Calculated properties

## Nb3Pd (space group Cmmm)
v2-sregTM results
DOS near EF (about ±0.2 eV): 0.847 states/eV per atom
average Fermi velocity: 4.539 10⁵ m/s